Formula, Space group, Case, Method, Remark, Result
Cu(111) (clean surface), -, "reaction SiH(NMe2)3 → Si(NMe2)3* + H* (SiH(NMe2)3 = tris(dimethylamino)silane), 0.88 nm² surface unit cell", RPBE//r²SCAN+rVV10, not checked against measurements, reaction energy to the adsorbed products relative to the separated reactants (annealed surface) 1.23 eV
a-Al2O3 with a surface OH coverage of 7.2 per nm², -, "reaction [CHO2]* + Mo(CO)6 → [CHO2]Mo(CO)5* + CO at a full inhibitor layer of HCOOH (bound by HCOOH + OH* → CHO2* + H2O; 4.5 per nm²), A = 1.11 nm², P = 10 Pa", transition-state theory on optB88-vdW//r²SCAN+rVV10, not checked against measurements; one patch of a glass that a learned potential made; the slab has a lower form; with estimated vibrations, Arrhenius E_a of the reaction from the adsorbed state at 250 °C 1.28 eV; log10(k/s⁻¹) from the adsorbed state at 250 °C 0.4; log10 of the backward rate constant (s⁻¹) at 250 °C 7.2; decadic logarithm of the reaction probability per incident molecule at 250 °C -9.9
C (carbon), Fd-3m, "substitutional arsenic, defect charge +1, concentration 1e20 cm⁻³, carrier-phonon scattering not included", PBEsol (partly with r²SCAN force constants) + T-matrix and Boltzmann transport, "the same calculation in r2SCAN missed its lab check on dopants that give free carriers; from a small supercell, whose images affect the defect strongly", κ_lat at 300 K with boundary scattering (L = 20 nm) 64.9 W/(m K); κ_lat at 300 K with boundary scattering (L = 100 nm) 176 W/(m K); κ_lat at 300 K with boundary scattering (L = 1000 nm) 332 W/(m K)
W(110) (clean surface), -, "NH3 adsorbed on a full inhibitor layer of aniline (bound by aniline → C6H6N* + ½ H2; 2.0 per nm²), 1.48 nm² surface unit cell", rev-vdW-DF2//r²SCAN+rVV10, r2SCAN+rVV10 missed its lab check on layers' densities and losses; the reference surface relaxed to a lower form, molecular adsorption energy (negative if bound) -0.70 eV
non-crystalline In–Ga–Zn oxide with [In]:[Ga]:[Zn] = 1:3:2, -, "O atom (bonded to 3 Ga at 1.84 to 1.88 Å), pristine structure from quench run 7", HSE06 on r²SCAN geometries, such values missed their lab check; a learned potential made the glass, nuclear quadrupole coupling constant C_Q of ¹⁷O 6.27 MHz
H-covered Ge(110), -, "neutral B atom on Ge's site, 1.36 nm² cell", r²SCAN+rVV10, this method missed its lab check, "energy change on moving the atom from the sixth layer to the top layer -0.42 eV; energy change on moving the atom from the sixth layer to the second layer -0.05 eV; ΔE_seg(L6→L3), negative for favourable segregation 0.00 eV; E(layer 4) − E(layer 6) -0.01 eV; segregation energy from the sixth atomic layer to the top atomic layer, with that site's H gone to the gas as ½ H2 (negative if favourable) 0.32 eV"
"indium zinc oxide (amorphous, 1 In per 2 Zn)", -, "O atom (neighbours Zn at 1.86 Å (which has 3 O), Zn at 1.90 Å (4 O), Zn at 1.94 Å (4 O); 3.28 Å from the defect) at an O vacancy (charge 0; the missing O was bonded to 1 In and 3 Zn; nearest metals In at 1.3 Å, Zn at 1.7 Å, Zn at 2.4 Å, Zn at 2.6 Å and Zn at 3.5 Å)", r2SCAN, not checked against measurements; a learned potential made the glass; with the core hole its sign may differ, "O 1s binding energy shift in the initial-state approximation, relative to the O mean in the pristine film -0.37 eV; initial-state O 1s core-level binding energy shift relative to the same atom in the defect-free structure -0.36 eV"
"indium zinc oxide (amorphous, 2 In per 1 Zn)", -, "O atom (neighbours Zn at 1.97 Å (which has 4 O), In at 2.16 Å (7 O), In at 2.18 Å (5 O), In at 2.21 Å (5 O); 2.51 Å from the defect) at interstitial H (charge -1; as H on metal; nearest metals In at 1.9 Å, In at 1.9 Å, In at 3.0 Å, In at 3.1 Å and In at 3.4 Å)", LAK ΔSCF on r²SCAN geometries, "not checked against measurements; a learned potential made the glass; the structure isn't a minimum in HSE06; usually not the lowest form at this charge; without the cell's charged background, about 0.2 eV higher per unit of positive charge", O 1s binding energy relative to the average for oxygen in the defect-free film -0.60 eV
polar orthorhombic (Pca21) Hf0.5Zr0.5O2 with Mg on 3.12% of the cation sites and compensating vacancies on 1.56% of the O sites, -, "(111) film at -1% biaxial strain, one quasi-random Zr16Hf15MgO63 cell, uniform polarization reversal with oxygen crossing the cation planes, through Pbcm", r²SCAN+rVV10, not checked against measurements, "ferroelectric switching barrier 139.4 meV per formula unit; energy difference between the reversed and initial states at fixed dopant positions 1.1 meV per formula unit; spontaneous polarisation along c, taken as half the switched charge 65.4 μC/cm2; out-of-plane spontaneous polarisation 38.6 μC/cm2"
3C-gallium(III) phosphide, -, "sulfur on the phosphorus site, defect charge +1, concentration 1e20 cm⁻³, carrier-phonon scattering not included", r²SCAN + T-matrix and Boltzmann transport, this method missed its lab check on dopants that give free carriers; the defect's scattering is probably a little low, "avg. phonon-defect scattering rate (ΔIFC only, f = 0.5 THz) 0.00092 ns⁻¹; avg. phonon-defect scattering rate (ΔIFC only, f = 1 THz) 0.018 ns⁻¹; avg. phonon-defect scattering rate (ΔIFC only, f = 1.5 THz) 0.15 ns⁻¹; avg. phonon-defect scattering rate (ΔIFC only, f = 2 THz) 1.1 ns⁻¹; avg. phonon-defect scattering rate (ΔIFC only, f = 3 THz) 17 ns⁻¹"
GaF3 + AlI3 → GaF2I + AlFI2 (gas-phase ligand exchange), -, -, ωB97M-V//ωB97X-D3(BJ), not checked against measurements, "heat of reaction ΔH at 298 K -85.1 kJ/mol; Δ_rG(100 °C, 1 bar) -93.4 kJ/mol; Δ_rG(200 °C, 1 bar) -95.9 kJ/mol; Δ_rG(300 °C, 1 bar) -98.5 kJ/mol; Δ_rG(400 °C, 1 bar) -101.1 kJ/mol"
pre-reactive complex for gas-phase ligand exchange between RhCl(CO)2 and Zn(C2H5)2 to form Rh(C2H5)(CO)2 and Zn(C2H5)Cl, -, S = 0, r²SCAN-D4//ωB97X-D3(BJ), not checked against measurements, relative enthalpy ΔH at 298 K (isolated reactants taken as zero) -90.7 kJ/mol
the Σ27 (115)[1-10] symmetric tilt grain boundary in fcc Ir, -, -, RPBE, the same calculation in r2SCAN missed its lab check, grain boundary energy 1.510 J/m²
first intermediate in the aqueous cleavage of the Si-Si bond of Si(OH)3-SiH3 (a cluster model of silicon) by F⁻, -, "6 further explicit waters, etchant at 1 mol/L, associative path; at this point: adduct", ωB97M-V/SMD//B3LYP-D4, -, Wiberg bond order between the central Si and the leaving Si 0.87; IAO net charge q(Si) of the central atom 1.55 e; IAO charge on the leaving Si 0.26 e; Si-F WBO (newly formed bond) 0.42
"(Y, Ta) co-doped monoclinic HfO2 (P21/c) with 12.5% Y and 12.5% Ta on the cation sites", -, "unstressed, disorder represented by a single Hf24Y4Ta4O64 quasirandom cell", r2SCAN, not checked against measurements, shortest pseudocubic lattice parameter 5.132 Å; middle pseudocubic lattice parameter 5.205 Å; longest pseudocubic lattice parameter 5.309 Å
an isolated pair of neutral Ge and Ta atoms, -, "lowest electronic state found, the interaction energy over the bare nuclei's repulsion", scalar-relativistic r²SCAN, not checked against measurements, Coulomb screening function at an internuclear distance of 0.8 Å 0.0110; Coulomb screening function at an internuclear distance of 0.9 Å 0.00754